Calculated properties

Formula	Space group	System	Theory	Defect formation energy with E_F halfway between the VBM and CBM [eV]
In₂O₅P	P-1	F_{O}, Wyckoff 2i, x = 0.26, y = 0.99, z = 0.04, growth conditions giving the defect its lowest formation energy	r2SCAN with HSE06 band edges	-0.64